## Nb2V4O9 [P1]
r2SCAN meta-GGA results
energy gain of the lowest magnetic state found (collinear or noncollinear) over the trial's own order: 11.5 meV per magnetic atom
stabilisation energy of non-collinear magnetic order at fixed crystal structure: 6.1 meV per magnetic atom
E(lowest collinear) − E(noncollinear): 11.5 meV per magnetic atom
EFM − E_min (minimum over collinear and non-collinear orders): 236 meV per magnetic atom